First-principles data

- V_O–N complex near the a-Al2O3/a-InGa3Zn2O8 interface, distance from interface 1 into the amorphous InGa3Zn2O8: 4.9 Å: HSE06 hybrid DFT (remark: one site in one model) net spin moment (charge state -1) 0.00 μB, length of the N atom's shortest bond, to Ga (charge state -1) 1.887 Å, intrinsic atomic orbital (IAO) charge of the N atom (charge state -1) -1.10 e
- an O vacancy with added 2 H near the interface of amorphous Al2O3 on amorphous In3GaZn2O8, 5.2 Å into the amorphous Al2O3 from interface 1: HSE06 hybrid DFT (remark: one site in one model) net spin moment (charge state +2) 0.00 μB
- DB_Si (Si2O back-bond configuration) with added H near the SiO2/Si(001) interface, d_int = 1.3 Å (in Si, from interface #1): HSE06 hybrid DFT (remark: one site in one model) net spin moment (charge state 0) 0.00 μB
- V_O–N complex near the a-Al2O3/a-InGaZn4O7 interface, distance from interface 2 into the amorphous InGaZn4O7: 0.2 Å: HSE06 hybrid DFT (remark: one site in one model) net spin moment (charge state -1) 0.00 μB, length of the N atom's shortest bond, to Al (charge state -1) 1.874 Å, intrinsic atomic orbital (IAO) charge of the N atom (charge state -1) -1.17 e